YNiSn (Pnma, orthorhombic)
functional: r2SCAN
remark: metallic, and in good metals electrons carry most of the heat
Debye sound velocity: 2.84 km s⁻¹
fastest elastic wave speed in any crystal direction: 4.99 km s⁻¹
min. single-crystal sound speed (all directions): 2.01 km s⁻¹
Zac (polycrystalline): 34.1 MRayl
Cahill minimum thermal conductivity κ_min at 300 K: 0.68 W/mK